Computed values

Compound	Space group	Theory	Result	experiment
cubic CdS	F-43m	r²SCAN+rVV10	hole effective mass in the lightest direction 0.86 m_0; m_h* along the heaviest direction 0.86 m_0; energy separation between the VBM and the opposite-spin valence band edge 0.00 eV; splitting between the top two valence bands at the VBM 0.00 eV	CdS (wurtzite, P63mc): hole mass 0.8 m_e
Ba2PrInSe5	Cmc21	r²SCAN+rVV10	hole effective mass in the lightest direction 0.39 m_0; m_h* along the heaviest direction 2.73 m_0; m*_DOS,h 1.17 m_0; splitting between the top two valence bands at the VBM 0.14 eV; smallest energy separation to the next band among states near the valence band maximum 0.00 eV; energy separation between the VBM and the opposite-spin valence band edge 0.00 eV	-